Computed values

At the r2SCAN with HSE06's shift level, amorphous Ge34Te57S9 (remark: a learned potential made the glass) shows a n(1550 nm) of 4.180. According to r2SCAN with HSE06's shift, amorphous Si25Sb7Te68 (remark: a learned potential made the glass) has a n(1550 nm) of 3.341. At the r2SCAN with HSE06's shift level, glassy Ge₅₀Te₁₉Se₃₁ (remark: a learned potential made the glass) shows a n(1550 nm) of 4.156. According to r2SCAN with HSE06's shift, glassy Ge₂₇Se₄₈S₂₅ (remark: a learned potential made the glass) has a n(1550 nm) of 2.283. According to r2SCAN with HSE06's shift, amorphous Sb49Ge13Se38 (remark: a learned potential made the glass) has a n(1550 nm) of 4.471. At the r2SCAN with HSE06's shift level, amorphous Si20Ge19As15Te46 (remark: a learned potential made the glass) shows a n(1550 nm) of 3.957. At the r2SCAN with HSE06's shift level, glassy Si₉As₂₀Te₄₁Se₃₀ (remark: a learned potential made the glass) shows a n(1550 nm) of 3.387. At the r2SCAN with HSE06's shift level, glassy As₁₈Se₄₃S₃₉ (remark: a learned potential made the glass) shows a n(1550 nm) of 2.497. At the r2SCAN with HSE06's shift level, glassy Sb₃₂Te₆₈ (remark: a learned potential made the glass) shows a n(1550 nm) of 5.109. At the r2SCAN with HSE06's shift level, glassy Sn₉As₁₅Te₇Se₆₉ (remark: a learned potential made the glass) shows a n(1550 nm) of 2.970. At the r2SCAN with HSE06's shift level, glassy Ge₃₄Te₁₁S₅₅ (remark: a learned potential made the glass) shows a n(1550 nm) of 2.382. At the r2SCAN with HSE06's shift level, glassy Si₅₀Te₅₀ (at.%) (remark: a learned potential made the glass) shows a n(1550 nm) of 3.179.